Calculated properties

Formula & System & Method & Remark & Transition-state energy (relative to the separated reactants) [eV] & Activation barrier (from the adsorbed state) [eV] & Shift of the transition-state energy by the inhibitor (inhibited less uninhibited surface, each at its best site) [eV] \\
\hline
amorphous SiO2 with 4.1 OH per nm² & reaction O-H* + HfCl4 → O-HfCl3* + HCl at a full inhibitor layer of trimethoxy(propyl)silane (bound by Si(nPr)(OMe)3 + H* → SiC5H13O2* + CH4O; 2.8 per nm²), 1.45 nm² cell & HSE06-D3(BJ)//r2SCAN+rVV10 & not checked against measurements; an unconfirmed saddle; one patch of a glass that a learned potential made; the slab has a lower form & 0.09 & 1.03 & 0.83 \\